Simulation summary

Crystal  Space group  Functional  Result
intermetallic PtCu$_5$Zn$_4$  C2/m, #12  r2SCAN  mean Bader effective charge Q$_B$ of Pt -0.94 e; mean Bader effective charge Q$_B$ of Cu -0.04 e; mean Bader effective charge Q$_B$ of Zn 0.28 e
calcium manganese oxide CaMn$_2$O$_6$  C2/m, #12  r2SCAN+U  mean Bader effective charge Q$_B$ of Ca 1.67 e; mean Bader effective charge Q$_B$ of Mn 2.03 e; mean Bader effective charge Q$_B$ of O -0.95 e
intermetallic YCuPb  P6$_3$mc, #186  r2SCAN  mean Bader effective charge Q$_B$ of Y 1.63 e; mean Bader effective charge Q$_B$ of Cu -0.56 e; mean Bader effective charge Q$_B$ of Pb -1.07 e
Y3ScTe6  R-3  r2SCAN+rVV10  mean Bader effective charge Q$_B$ of Y 1.87 e; mean Bader effective charge Q$_B$ of Sc 1.71 e; mean Bader effective charge Q$_B$ of Te -1.22 e
intermetallic InGaBi  P2$_1$/m, #11  r2SCAN+rVV10  mean Bader effective charge Q$_B$ of In 0.16 e; mean Bader effective charge Q$_B$ of Ga 0.01 e; mean Bader effective charge Q$_B$ of Bi -0.17 e
Sr5Au4Ge  P4/mmm  r2SCAN  mean Bader effective charge Q$_B$ of Sr 1.35 e; mean Bader effective charge Q$_B$ of Au -1.32 e; mean Bader effective charge Q$_B$ of Ge -1.46 e
Sc2Rh3Ir3B4  P2/m  r2SCAN  mean Bader effective charge Q$_B$ of Sc 1.58 e; mean Bader effective charge Q$_B$ of Rh -0.43 e; mean Bader effective charge Q$_B$ of Ir -0.69 e; mean Bader effective charge Q$_B$ of B 0.05 e
CoFeSbO$_6$  P$\bar{3}$1c, #163  r2SCAN+U  mean Bader effective charge Q$_B$ of Co 1.69 e; mean Bader effective charge Q$_B$ of Fe 2.01 e; mean Bader effective charge Q$_B$ of Sb 3.07 e; mean Bader effective charge Q$_B$ of O -1.13 e